A V_{O} center in rutile O2Ti (total spin moment of 1 μB in the +1 charge state and 2 μB in the 0 charge state) was studied in DFT-HSE06 (remark: depends on the cell's size), where its generalized coordinate change ΔQ, charge states +1/0 equals 2.17 amu^½ Å and its maximum atomic displacement between charge states +1 and 0 equals 0.10 Å.
A Mn_{Mg} center in ordered Mg0.5Zn0.5O [Pmc21] (alloy with an ordered atomic arrangement) was studied in DD-RSH-CAM (remark: this method missed its lab check on levels), where its zero-phonon line (ZPL) for electron capture at q = +1 equals 3.34 eV, its reorganization energy for electron capture by the q = +1 defect equals 1.59 eV, its avg. phonon energy (e⁻ capture at q = +1) equals 78 meV, its lower-bound Huang-Rhys factor for capture of an electron by the defect with charge +1 equals 20.5, its classical ΔEb for nonradiative electron capture at charge +1 equals 0.48 eV and its peak photon energy emitted if electron capture by the +1 charge state is radiative equals 1.75 eV.
P-substituted ZnTe (F-43m, Te-site dopant fraction 6.25%, dopant concentration 1.1×10²¹ cm⁻³) (regular array of uncharged dopant atoms, r2SCAN+rVV10-optimized cell of the undoped host, spin-orbit effects omitted) was studied in DFT-r2SCAN (remark: not checked against measurements), where its ratio of free-hole concentration to dopant concentration equals 1.
Within rev-vdW-DF2, an ordered monolayer of the carboxylic acid C7H5F9O2 (R-COOH → RCOO* + ½ H2, R = 1H,1H,2H,2H-perfluorohexyl) on bare Cu(100) (2.25 molecules per nm², 1 per cell) (remark: this kind of calculation missed its lab check; such changes were mostly too negative) is found to have a work-function modification Δϕ due to the coating of 0.00 eV.
Within rev-vdW-DF2, the reaction CHCHCHCHCHCCHCH* → CHCHCCHCH* + CHCHCH* on Al/Cu-terminated η2-CuAl(001) (axes b < c < a) (remark: the surface itself rearranges) is found to have a C–C separation in the transition state of the bond undergoing scission of 1.96 Å, a transition-state imaginary-mode wavenumber with immobile slab atoms, sign dropped of 418 1/cm, a q_Bader(ads) at the TS of -3.80 e and a ZPE correction to Ea,fwd of -0.07 eV.
Within B3LYP-D4/C-PCM, the second transition state in the aqueous cleavage of the Si-O bond of Si(OSiH3)3-OH (a cluster model of SiO2) by water (helped by ethylenediamine) (3 further explicit waters, etchant at 1 mol/L, associative path; at this point: H transfer) is found to have a r(Si–O_leaving) of 1.668 Å and an imag. freq. (abs. value) of 606 1/cm.
A vanadium interstitial in zincblende Si0.5Ge0.5 (an ordered alloy, charge +2, spin 3/2, about Td symmetry, nucleus: Si with 4 Ge at 2.39 to 2.47 Å and 1 V at 2.51 Å, 2.51 Å from the atom with the most spin, mean of 4 alike) was studied in DFT-HSE06 (remark: the isotropic part lacks core polarization), where its isotropic HFCC of ²⁹Si equals 16.4 MHz and its axial spin-dipolar term b of the ²⁹Si A-tensor (A∥ = a_iso + 2b) equals 0.11 MHz.
Within r²SCAN ΔSCF on r²SCAN+rVV10 geometries, a surface Hf atom (bonded to H and 6 O; 1.6 Å below the adsorbate-free surface's top heavy atom; one of 2 alike) beside the adsorbed product of the step O-H* + SiH3(NSi2H6) → O-SiH3* + disilazane on hydroxylated monoclinic HfO2(-111), with 2.3 terminal OH and 2.3 bridging OH per nm² (coverage 0.76 per nm²) (remark: its lab check passed, but had no case like this; its calibration, in a metal, may not carry over; the product may have lower forms; less sure for a transition metal in a compound) is found to have a Hf 4f7/2 BE (vs. E_vac of the adsorbate-free surface, one-point calibration to experiment) of 21.27 eV.
Within DFT-r2SCAN, In_Ga at a perfect a-type screw dislocation in the basal plane in GaN [P63mc] (Burgers vector 1/3⟨11-20⟩, line along ⟨11-20⟩, core structure: shuffle set, in the middle of a six-membered ring, one defect per 12.7 Å of line) (remark: this method missed its lab check in Si) is found to have an Eb to the dislocation (Eb > 0 attractive), EF − E_VBM = 0.16 eV of 0.81 eV and an Eb to the dislocation (Eb > 0 attractive), EF − E_VBM = 2.15 eV of 0.81 eV.
Within DFT-PBEsol, the band of the bend of OH bonded to Si (mixed with the rock of CH3 bonded to C; rock of CH3 bonded to N; the highest in wavenumber of 3 such; 2 modes per cell) at the reacting site before the step (O)2Hf(NEtMe)2* + H2O → (O)2Hf(NEtMe)(OH)* + HNEtMe (earlier: Hf(NEtMe)4 binds at O-H and loses NEtMe as HNEtMe, then the grafted group loses NEtMe as HNEtMe to another O-H) on a-SiO2 terminated by OH at an areal density of 4.1 nm⁻² (1.5 nm² per periodic cell) (remark: not checked against measurements; one small patch, and a learned potential made the glass; rough, from few k-points) is found to have an in-plane IR intensity per cell (x + y) of 170 km/mol.
Within RPBE ΔSCF on r²SCAN+rVV10 geometries, a Co atom (bonded to N and 3 C, and to 3 Ru of the surface) of intact adsorbed Co(CO)3(NO) on Ru(0001)-p(2×2)-O (θ = 1/4, hcp sites) (adsorbed at an areal density of 0.99/nm²) (remark: not checked against measurements; less sure for a transition metal in a compound) is found to have a ΔBE(Co 2p3/2) vs. Co bonded to N and 3 C in Co(CO)3(NO)(g) (adsorbate-free surface work function added) of -2.69 eV.
Within DFT-HSE06, Cu on Ga's site next to interstitial Li in zinc-blende GaAs [F-43m] (in its lowest form at each charge) is found to have a formation enthalpy change ΔHf of the defect (q = -1, EF = E_VBM) at -1.5% hydrostatic volumetric strain of 10 meV, a formation enthalpy change ΔHf of the defect (q = -1, EF = E_VBM) at +1.5% hydrostatic volumetric strain of -12 meV, a strain-induced change in formation energy of the defect in charge state -1 with the Fermi level at the valence band maximum, most favourable orientation, (001) biaxial strain of -2% of -72 meV, a strain-induced change in formation energy of the defect in charge state -1 with the Fermi level at the valence band maximum, most favourable orientation, (001) biaxial strain of +2% of -162 meV, a ΔE_form (-1% strain, uniaxial stress ∥ [110], q = -1, EF at VBM, most stable orientation) of -57 meV and a ΔE_form (+1% strain, uniaxial stress ∥ [110], q = -1, EF at VBM, most stable orientation) of -39 meV.